MgFeF6 in P21/c by r2SCAN+U → volume increase of the Li-filled structure relative to the unfilled host 1.3 %, average Li intercalation voltage 6.32 V, mean binding energy of lithium atoms occupying interstitial voids 6.32 eV per atom, lithium uptake in atoms per formula unit 1, energy of the Li-filled structure relative to competing phases 40 meV per atom
SrNi<sub>4</sub>O<sub>8</sub> (strontium nickel oxide) in R-3m by r2SCAN+U → volume increase of the Li-filled structure relative to the unfilled host -6.1 %, average Li intercalation voltage 3.14 V, mean binding energy of lithium atoms occupying interstitial voids 3.14 eV per atom, lithium uptake in atoms per formula unit 2, energy of the Li-filled structure relative to competing phases 84 meV per atom